formula  system  functional  remark  log10 of the reaction probability per collision from the gas (300 °C, if the layer doesn't block it)
reaction Ni(CH2CHCH2)(Cp)* → Ni(Cp)* + CH2CHCH2* on Ni-terminated δ-Ni2Si(100) (axes b < a < c) precovered with 1.9 CH2CHCH2 per nm²  1.05 nm² cell  harmonic transition-state theory on r2SCAN+rVV10//rev-vdW-DF2  the same calculation in rev-vdW-DF2 missed its lab check on clean surfaces' barriers; the layer rearranges into a higher form than its reference, and a lower one may exist; no saddle was found on the path; may be too fast, as any rise to the separated fragments isn't counted  0.0
the reaction HCl* → Cl* + H* on Si-terminated CoSi2(111) precovered with 9.9 Cl per nm²  1.12 nm² cell  harmonic transition-state theory on optB88-vdW//rev-vdW-DF2  the same calculation in rev-vdW-DF2 missed its lab check on clean surfaces' barriers; the layer has a lower arrangement that the search missed; the surface itself rearranges; counts from the reactant's rearranged layer; may include a further rebuilding of the surface  -10.2
Ru(CH2CHCHCH2)(CO)3* → Ru(CH2CHCHCH)(CO)3* + H* on Ru(0001) precovered with 10.1 O/nm²  1.59 nm² cell  harmonic transition-state theory on r2SCAN+rVV10//rev-vdW-DF2  the same calculation in rev-vdW-DF2 missed its lab check on clean surfaces' barriers; may be too fast, as any rise to the separated fragments isn't counted  0.0
reaction MoHCp(CO)3* → MoCp(CO)3* + H* on Mo(110) precovered with 11.4 O per nm²  1.75 nm² cell  harmonic transition-state theory on optB88-vdW//rev-vdW-DF2  the same calculation in rev-vdW-DF2 missed its lab check on clean surfaces' barriers; the layer has a lower arrangement that the search missed; may be too fast, as any rise to the separated fragments isn't counted  0.0
the reaction HCOOH* → HCOO* + H* on Ir(111) precovered with 1.2 (EtCp) per nm²  1.61 nm² cell  harmonic transition-state theory on RPBE//rev-vdW-DF2  any barrier to entering the layer is left out  -6.1
Ti(CH3)Cl3* → Ti(CH2)Cl3* + H* on C54-TiSi2(111), Si-terminated, 17.6 H nm⁻² precoverage  1.36 nm² cell  harmonic transition-state theory on r2SCAN+rVV10//rev-vdW-DF2  the same calculation in rev-vdW-DF2 missed its lab check on clean surfaces' barriers; the layer has a lower arrangement that the search missed; the surface itself rearranges; the layer rearranges into a higher form than its reference, and a lower one may exist; the search may have missed a lower arrangement of the layer; may include a further rebuilding of the surface; may be too fast, as any rise to the separated fragments isn't counted  -12.4
the reaction NH3* → NH2* + H* on Rh(111) precovered with 11.9 F per nm²  1.01 nm² cell  harmonic transition-state theory on r2SCAN+rVV10//rev-vdW-DF2  the same calculation in rev-vdW-DF2 missed its lab check on clean surfaces' barriers; any barrier to entering the layer is left out; the slab's lower magnetic state isn't used  -4.1
SiH3CH3* → SiH2CH3* + H* on Co/Si-terminated CoSi(100) with 6.8 preadsorbed CH3 per nm²  1.17 nm² cell  harmonic transition-state theory on optB88-vdW//rev-vdW-DF2  the same calculation in rev-vdW-DF2 missed its lab check on clean surfaces' barriers; the layer rearranges into a higher form than its reference, and a lower one may exist; any barrier to entering the layer is left out  -1.6
RhCl3* → RhCl2* + Cl* on Al/Rh-terminated RhAl(110) with 3.0 preadsorbed CH3CH(CH2)CH3 per nm²  1.01 nm² cell  harmonic transition-state theory on r2SCAN+rVV10//rev-vdW-DF2  the same calculation in rev-vdW-DF2 missed its lab check on clean surfaces' barriers; the layer rearranges into a higher form than its reference, and a lower one may exist; may be too fast, as any rise to the separated fragments isn't counted  0.0
the reaction MoH2Cp2* → MoHCp2* + H* on Si-terminated tetragonal MoSi2(112) precovered with 7.3 H per nm²  1.65 nm² cell  harmonic transition-state theory on RPBE//rev-vdW-DF2  the surface itself rearranges; any barrier to entering the layer is left out; may be too fast, as any rise to the separated fragments isn't counted  -11.1
SiH2Cl2(ads) → SiH2Cl(ads) + Cl(ads) on WSi2(112) (tetragonal, Si termination, O precoverage 12.9 nm⁻²)  1.24 nm² cell  harmonic transition-state theory on r2SCAN+rVV10//rev-vdW-DF2  the same calculation in rev-vdW-DF2 missed its lab check on clean surfaces' barriers; the barrier may be too high, as the path starts above the reactants' lowest state; the surface itself rearranges; the layer rearranges into a higher form than its reference, and a lower one may exist; may include a further rebuilding of the surface  -20.9
reaction HCl* → Cl* + H* on Si-terminated MnP-type RhSi(011) (axes b < a < c) precovered with 8.8 Cl per nm²  1.58 nm² cell  harmonic transition-state theory on optB88-vdW//rev-vdW-DF2  the same calculation in rev-vdW-DF2 missed its lab check on clean surfaces' barriers; the saddle has no imaginary mode on a rigid slab; any barrier to entering the layer is left out  -5.9